First-principles data

formula & space group & theory & remark & m$_e$* [m0] \\
\hline
Cs$_3$RbHFBr$_2$ & #6 & r²SCAN & - & 0.71 \\
Be$_8$Se$_7$O & P3m1, No. 156 & GGA-PBEsol & - & 0.36 \\
Ge$_2$SO$_3$ & P2$_1$, No. 4 & GGA-PBEsol & - & 0.43 \\
Cd5SSe4 & R3m & LDA & - & 0.04 \\
MgCdGe$_2$BiAs$_3$ & P1, No. 1 & r²SCAN & doubtful: the gap is so narrow that the bands may be inverted & 0.03 \\
MgB$_2$O$_4$ & Cccm, No. 66 & r²SCAN & - & 0.59 \\
TlLaNa$_2$I$_6$ & R3, No. 146 & GGA-PBEsol & - & 1.95 \\
InZnCsF$_6$ & P312, No. 149 & LDA & - & 0.59 \\
LuTaN2O & Pmc21 & GGA-PBEsol & - & 0.62 \\
Zn$_2$Cd$_6$SSe$_7$ & P3m1, No. 156 & HSE & - & 0.12 \\
Cu$_2$LiTlBr$_4$ & I222, No. 23 & vdW-DF-C09 & - & 0.82 \\
Al$_3$P$_2$As & Pmn2$_1$, No. 31 & LMBJ & doubtful & 0.36 \\